First-principles data

- bare Cu(111) versus bare amorphous Al2O3, initial uptake of HfCl4 after the inhibitor (dimethylamino)trimethylsilane (100 Pa; a layer with a one-molecule gap in each cell wherever it stays, which leaves bare Al2O3 with none), precursor at 10 Pa: transition-state theory on optB88-vdW//r²SCAN+rVV10 (no better than guessing on published processes) (remark: r2SCAN+rVV10 missed its lab check on sticking probabilities; first steps on ideal surfaces, not a film's selectivity; one patch of a glass that a learned potential made; the limits are for a further step that takes 1 s or no time; this approach missed its lab check on selectivity; uptake on bare Al2O3 may be too high) lower limit of log10 of the uptake rate on Cu(111) over that on bare Al2O3 (150 °C) -8.1, lower limit of log10 of the uptake rate on Cu(111) over that on bare Al2O3 (250 °C) -9.6, lower limit of log10 of the uptake rate on Cu(111) over that on bare Al2O3 (350 °C) -10.6, upper limit of log10 of the uptake rate on Cu(111) over that on bare Al2O3 (150 °C) 0.0, upper limit of log10 of the uptake rate on Cu(111) over that on bare Al2O3 (250 °C) 0.0, upper limit of log10 of the uptake rate on Cu(111) over that on bare Al2O3 (350 °C) 0.0